Simulation summary

DFT-PBEsol predicts that RbCsKCu₃P₂ (R3m) (SL with (m, n) = (1, 1)) has a speed of sound (shear waves, polycrystal) of 1.502 km s⁻¹ and a Debye temperature from elastic constants of 171.5 K.